* La₂O₃ (P3̄m1), A-type structure, in tension along [2-1-10], other stresses relaxed: r²SCAN (remark: past the first instability in r2SCAN) shortest La-O distance (among the unstrained crystal's neighbours, at the highest stress) 2.29 Å, longest La-O distance (among the unstrained crystal's neighbours, at the highest stress) 3.20 Å